DFT results

* orthorhombic In₂K₂O₆Pb (Cmcm): r²SCAN density 5.74 g/cm³, energy above competing phases -10 meV/atom, cohesive energy 4.02 eV/atom
* cubic Co₂FePb (Fm3̄m): r²SCAN density 11.28 g/cm³, energy above competing phases 405 meV/atom, cohesive energy 3.94 eV/atom, states at Fermi level 0.15 per eV per atom
* monoclinic Ag₂SSe₃SnZn (Cm): r2SCAN+rVV10 density 5.56 g/cm³, energy above competing phases 48 meV/atom, cohesive energy 3.24 eV/atom
* orthorhombic Ir₅Mn₃ (Cmmm): r²SCAN density 16.97 g/cm³, energy above competing phases 36 meV/atom, cohesive energy 5.97 eV/atom, states at Fermi level 0.77 per eV per atom
* hexagonal Ir₃Rh (P6̄m2): r²SCAN density 19.96 g/cm³, energy above competing phases 85 meV/atom, cohesive energy 6.64 eV/atom, states at Fermi level 1.24 per eV per atom
* monoclinic CaCrLaMoO₆ (Pc): r²SCAN density 5.92 g/cm³, energy above competing phases 45 meV/atom, cohesive energy 6.09 eV/atom
* ScRh2Tl (Fm-3m): r²SCAN density 11.27 g/cm³, energy above competing phases -42 meV/atom, cohesive energy 4.89 eV/atom, states at Fermi level 0.18 per eV per atom
* double perovskite Ba₂CaO₆Te: r²SCAN density 6.01 g/cm³, energy above competing phases -93 meV/atom, cohesive energy 5.18 eV/atom [observed: density = 6.04 g/cm³ (perovskite-type, X-ray density)]